[DFT-LDA] Zr₄PdAg [P4/mmm]: calculated band gap Eg = 0.0 eV
[HSE06 hybrid DFT] Ca₂LaBiO₆ [C2/m], on the lattice of Ca2LaNbO6: calculated band gap Eg = 3.4 eV